Formula & Symmetry & Functional & Remark & m$_h$* (harmonic average over directions) [m_e] \\
\hline
NbZrBaKO$_6$ & F-43m, cubic & r2SCAN meta-GGA & doubtful & 1.427 \\